DFT results

Within CHGNet 0.3.0+D3(BJ) (machine-learned potential), MoN16Pt7 (space group P1) (close pair) is found to have an E_int of the pair (< 0 for attraction) of 0.016 eV.
Sodium incorporated on the germanium sublattice in half-Heusler GePtTi (1 in 8) was studied in r²SCAN, where its length of lattice vector a equals 5.981 Å, its ⟨d⟩ from the doped site to its 4 NNs equals 2.667 Å and its lattice volume change on a per-atom basis equals 1.695 %.